{"compound": "zinc blende AlP", "system": "+3% equibiaxial strain in (001), other strain components zero", "method": "GFN1-xTB (tight binding)", "strain energy per atom [meV/atom]": 17.15, "⟨σ∥⟩ (tension positive) [GPa]": 4.008}
{"compound": "NiAs-type NiTe", "space_group": "P6_3/mmc, #194", "measured": "density 8.08 g/cm³ (NiAs type, powder, pycnometry), a = 3.95 Å (NiAs type, composition may deviate from nominal)", "method": "DFT (PBEsol)", "density [g/cm³]": 8.748, "average nearest-neighbor distance [Å]": 2.611, "a [Å]": 3.971, "cell length c [Å]": 5.179, "average distance from the Ni site to its 8 nearest neighbors [Å]": 2.622}